Simulation summary

formula; symmetry; case; functional; remark; result
Ir₃Ru; R3̄m, no. 166; (112̄0) surface, 6.7 Å film; PBEsol; -; work function 4.69 eV
CuHfPd; I4mm, no. 107; (1 1 0) surface, 11.9 Å film; r2SCAN; -; surface energy 1.72 J/m2
BiFe₂NaO₆; R3, no. 146; V(Bi)⁰ defect, 40-atom cell; r²SCAN+rVV10; -; calculated gap between filled and empty levels 0.000 eV
Al₆La₂PtSi₄; R3̄m, no. 166; -; mBEEF; -; density of states within about 0.4 eV of the Fermi level 0.271 states/eV per atom
MgCd2Hg2O5; C2/m; -; HSE06; -; calculated band gap 0.00 eV
Zr3HfTi2GeSi2; Amm2; -; PET-MAD-S 1.6 (machine-learned potential); -; bulk modulus 118 GPa
Rh₄Y₃Zr; P4/mmm, no. 123; V(Rh)⁰ defect (8-fold site), 32-atom cell, from the pure elements; HSE06; doubtful: it includes the strain energy of another functional's geometry; formation energy 2.02 eV
wurtzite SeZn; -; Zr(Zn) defect, 1 in 24; r2SCAN; -; substitution energy 1.00 eV
FeGe₃Mn₅; P6₃/mcm, no. 193; -; PBEsol; -; "density of states within about 0.4 eV of the Fermi level 0.822 states/eV per atom; spin polarisation near the Fermi level 2.05 %; largest spin moment on one atom 2.288 μB"
Hf₂NiTi; P4/mmm, no. 123; Zr(Hf) defect, 1 in 16; r2SCAN; doubtful: the cells may differ in a second way, such as a distortion that only some of them made, so their differences needn't come from the stated change; substitution energy -0.42 eV
InSbSn; P6₃mc, no. 186; (112̄0) surface, 6.4 Å film; LDA; -; density of states within about 0.2 eV of the Fermi level 0.152 states/eV per atom
low-temperature orthorhombic La₂NiO₄; -; Pb(La) defect, 25% Pb; optB86b-vdW; -; "density of states within about 0.4 eV of the Fermi level 0.221 states/eV per atom; spin polarisation near the Fermi level -3.88 %; net spin moment of the cell 1.824 μB; largest spin moment on one atom 0.754 μB"
Cd₃SSe₂; Cc, no. 9; As(S) defect, 1 in 6; SOGGA; -; "calculated widest gap near the Fermi level 0.306 eV; calculated gap between filled and empty levels 0.000 eV"
Fe₃SiZr₂; P6₃/mmc, no. 194; -; PBEsol+DMFT; -; "largest lasting moment of a d shell in the paramagnet 1.057 μB; largest instantaneous moment of a d shell 2.028 μB; mass enhancement of the quasiparticles 2.534"
Ir₂O₇Sc₂; Fd3̄m, no. 227; Cr(Ir) defect, 1 in 8; r2SCAN; doubtful: the cells may be in different spin or electronic states, so their differences needn't come from the stated change; substitution energy -4.34 eV
Ba₂O₆TaY; I4/m, no. 87; Hf(Y) defect, 1 in 4; r²SCAN+D3(BJ); -; substitution energy 1.23 eV